DFT results

r²SCAN+U gives As1 Cr1 O6 Sn1 (P4_2nm) a nearest neighbours (As–O) of 1.84 Å, a nearest neighbours (Cr–O) of 1.98 Å and a nearest neighbours (Sn–O) of 2.04 Å.